First-principles data

formula & space group & system & theory & result \\
\hline
V$_2$AlC MAX phase & - & uniaxial strain ε = +4.5% along [1$\bar{1}$00] & PBEsol & DOS within ~0.2 eV of E$_F$ 0.585 states/eV per atom; total energy per atom referenced to zero strain 22.18 meV atom⁻¹; uniaxial stress (tension positive) 12.97 GPa \\
Fe$_3$Co$_4$Ge & #123 & 8 GPa & HSE06 & DOS within ~0.2 eV of E$_F$ 0.128 states/eV per atom; spin polarization near E$_F$ 98.64 %; maximum local spin moment 3.318 Bohr magnetons \\